Calculated properties

[r²SCAN] orthorhombic Cs2CoMnS4 (Imm2, No. 44): net spin moment = 0.00 μ_B/atom
[r²SCAN] tetragonal RbNbOCl4 (P4, No. 75): net spin moment = 0.00 μ_B/atom